- product complex of the gas-phase protolysis Mo(CH2CHCH2)Cp(CO)2 + H2O2 → Mo(OOH)Cp(CO)2 + CH3CHCH2, multiplicity = 1: ωB97X-D3(BJ) r(Mo–C) of the scissile bond 2.24 Å, MBO(Mo–C) for the bond broken during the reaction 1.36, r(H–O) of the scissile bond 4.53 Å, MBO(H–O) for the bond broken during the reaction 0.00, separation of the molybdenum and oxygen atoms between which the reaction forms a bond 2.06 Å, bond order (Mayer) of the Mo–O bond formed on going from reactants to products 0.79
- reactant complex of the gas-phase ligand exchange Mo(CH2CHCH2)Cp(CO)2 + Al(CH3)2Cl → MoCpCl(CO)2 + Al(CH2CHCH2)(CH3)2, multiplicity = 1: ωB97X-D3(BJ) r(Mo–C) of the scissile bond 2.19 Å, MBO(Mo–C) for the bond broken during the reaction 1.97, r(Al–Cl) of the scissile bond 2.17 Å, MBO(Al–Cl) for the bond broken during the reaction 0.95, separation of the molybdenum and chlorine atoms between which the reaction forms a bond 4.29 Å, bond order (Mayer) of the Mo–Cl bond formed on going from reactants to products 0.00
- the transition state of the gas-phase protolysis MoCp2Cl2 + CH3OH → Mo(CH3O)CpCl2 + CpH, triplet path: ωB97X-D3(BJ) d(Mo–C) of the breaking bond 2.50 Å, Mo-C Mayer bond order (breaking bond) 0.85, d(H–O) of the breaking bond 1.28 Å, H-O Mayer bond order (breaking bond) 0.34, length of the forming Mo–O bond 2.03 Å, Mayer bond order (MBO) of the Mo–O bond being formed 0.55